We ran rev-vdW-DF2//r2SCAN+rVV10 on an inhibitor layer of benzoic acid (bound by PhCOOH + OH* → C7H5O2* + H2O) on amorphous HfO2 surface bearing 6.7 OH groups per nm² (cell footprint 1.19 nm²) (remark: r2SCAN+rVV10 missed its lab check on layers' densities and losses; one patch of a glass that a learned potential made) and found that its incremental reaction energy per molecule from 0 to 0.8 molecules per nm² is -0.57 eV.
We ran transition-state theory on HSE06-D3(BJ)//r2SCAN+rVV10 on the reaction O-H* + SiMe2(NMe2)2 → O-SiMe2(NMe2)* + HNMe2 (SiMe2(NMe2)2 = bis(dimethylamino)dimethylsilane) on (0001) surface of wurtzite CoO bearing 5.7 bridging OH groups per square nanometre, representing cobalt native oxide (at a gas pressure of 10 Pa, in a 1.40 nm² simulation cell) (remark: r2SCAN+rVV10 missed its lab check on sticking probabilities; a lower path may exist; includes a rearrangement of the surface; with estimated vibrations) and found that its base-10 logarithm of the per-site net rate in s⁻¹ at 150 °C, assuming no competing reactions is -7.7, its base-10 logarithm of the per-site net rate in s⁻¹ at 250 °C, assuming no competing reactions is -6.8, its base-10 logarithm of the per-site net rate in s⁻¹ at 350 °C, assuming no competing reactions is -6.2 and its base-10 logarithm of the per-site net rate in s⁻¹ at 450 °C, assuming no competing reactions is -5.7.
When tris(acetylacetonato)ruthenium adsorbed on bare C54-TiSi2(001) (1.57 nm² cell) is calculated with RPBE//r2SCAN+rVV10 (remark: not checked against measurements; crowded by its periodic images; the adsorbed molecule has a nearly broken bond; the slab has a lower form), the adsorption energy for molecular (undissociated) adsorption, negative if favourable is -2.87 eV.
We ran optB88-vdW//r2SCAN+rVV10 on the reaction CoCp2 → C10H9Co* + H* (by C-H scission, with the H going to the surface's N; CoCp2 = bis(cyclopentadienyl)cobalt) on clean TiN(100) (cell footprint 1.16 nm²) (remark: r2SCAN+rVV10 missed its lab check on barriers) and found that its activation energy E_a referenced to the adsorbed state is 1.20 eV and its transition-state energy referenced to the reactants at infinite separation is 0.27 eV.
When the reaction O-H* + HfCl4 → O-HfCl3* + HCl at a full inhibitor layer of (dimethylamino)trimethylsilane (bound by SiMe3(NMe2) + H* → SiC3H9* + C2H7N; 2.3 per nm²) on hydroxylated rutile SnO2(110) surface, terminal OH density 4.7 nm⁻² and bridging OH density 4.7 nm⁻² (at a gas pressure of 10 Pa, in a 1.29 nm² simulation cell) is calculated with transition-state theory on rev-vdW-DF2//r2SCAN+rVV10 (remark: not checked against measurements; from a constrained structure, not a true saddle; sensitive to the slab's thickness; with estimated vibrations), the base-10 logarithm of the per-site net rate in s⁻¹ at 150 °C, assuming no competing reactions is -21.6, the base-10 logarithm of the per-site net rate in s⁻¹ at 250 °C, assuming no competing reactions is -17.7 and the base-10 logarithm of the per-site net rate in s⁻¹ at 350 °C, assuming no competing reactions is -15.0.
We ran transition-state theory on HSE06-D3(BJ)//r2SCAN+rVV10 on triisobutylaluminium adsorbed on a full inhibitor layer of (dimethylamino)trimethylsilane (bound by SiMe3(NMe2) + H* → SiC3H9* + C2H7N; 2.8 per nm²), less one molecule per cell, on amorphous SiO2 surface bearing 4.1 OH groups per nm² (cell footprint 1.45 nm²) (remark: not checked against measurements; one patch of a glass that a learned potential made; the slab has a lower form; with estimated vibrations) and found that its molecular desorption activation energy from the local Arrhenius slope at 250 °C is 1.06 eV, its log10[k_des,mol (s⁻¹)] at 150 °C is 8.2, its log10[k_des,mol (s⁻¹)] at 250 °C is 10.7 and its log10[k_des,mol (s⁻¹)] at 350 °C is 12.3.
We ran ωB97M-V//r2SCAN+rVV10 on the reaction Si-H* + Mo(PhEt)2 → Si-Mo(PhEt)(PhEt·H)* (Mo(PhEt)2 = bis(ethylbenzene)molybdenum) on H-terminated 4H-SiC(0001) (one H per surface Si atom) (cell footprint 0.98 nm²) (remark: r2SCAN+rVV10 missed its lab check on barriers; a higher saddle may lie on the way; a lower path may exist; a structure isn't fully relaxed; crowded by its periodic images; on the hexagonally stacked one of this polytype's two terraces; other bonds change too) and found that its transition-state energy referenced to the reactants at infinite separation is 2.42 eV.
When tris(cyclopentadienyl)lanthanum adsorbed on a full inhibitor layer of (dimethylamino)trimethylsilane (bound by SiMe3(NMe2) → SiC5H14N* + ½ H2; 2.0 per nm²), less one molecule per cell, on clean W(110) (cell footprint 1.48 nm²) is calculated with rev-vdW-DF2//r2SCAN+rVV10 (remark: not checked against measurements), the adsorption energy for molecular (undissociated) adsorption, negative if favourable is -2.26 eV.
We ran r2SCAN+rVV10 on the reaction C2H5S* → C2H4 + SH* at a full inhibitor layer of diethyl disulfide (bound by Et2S2 → 2 C2H5S*; 2.7 per nm²) on clean Cu(111) (cell footprint 1.48 nm²) and found that its bond distance of the new H-S bond in the final state is 1.37 angstrom.
We ran transition-state theory on r2SCAN+rVV10 on the reaction C8H20NSi* → CH2* + C7H18NSi* at a full inhibitor layer of butyl(dimethylamino)dimethylsilane (bound by SiMe2(nBu)(NMe2) → SiC8H20N* + ½ H2; 1.9 per nm²) on clean Ru(0001) (cell footprint 1.57 nm²) (remark: this method missed its lab check on layers' densities and losses; the products may lie far above their lowest places; with estimated vibrations) and found that its log10(k_−1/s⁻¹) for the reverse step at 250 °C is 6.2.
We ran transition-state theory on optB88-vdW//r2SCAN+rVV10 on the reaction [C8H18O3P]* + Mo(CO)6 → [C8H18O3P]Mo(CO)5* + CO at a full inhibitor layer of octylphosphonic acid (bound by OctPO3H2 + NH2* → PC8H18O3* + NH3; 4.3 per nm²), less one molecule per cell, on a-Si3N4 with an areal density of 4.3 per nm² for NH2 and 4.3 per nm² for NH (at a gas pressure of 10 Pa, in a 1.16 nm² simulation cell) (remark: not checked against measurements; its edge-sharing tetrahedra may be unusually reactive; one patch of a glass that a learned potential made; the reference layer relaxed to a lower form; the slab has a lower form; with estimated vibrations) and found that its base-10 logarithm of the per-site net rate in s⁻¹ at 150 °C, assuming no competing reactions is -16.2, its base-10 logarithm of the per-site net rate in s⁻¹ at 250 °C, assuming no competing reactions is -13.1 and its base-10 logarithm of the per-site net rate in s⁻¹ at 350 °C, assuming no competing reactions is -11.1.
When the reaction Ru(PhEt)(Et-chd) → C16H21Ru* + H* (by C-H scission; Ru(PhEt)(Et-chd) = (1-ethyl-1,4-cyclohexadiene)(ethylbenzene)ruthenium) on a-MoO3 with 4.1 OH/nm² (Mo native oxide model) (cell footprint 1.46 nm²) is calculated with r2SCAN+rVV10 (remark: this method missed its lab check on barriers; a lower path may exist; from a constrained structure, not a true saddle; its electronic state is in doubt; one patch of a glass that a learned potential made), the activation energy E_a referenced to the adsorbed state is 1.67 eV and the transition-state energy referenced to the reactants at infinite separation is -0.66 eV.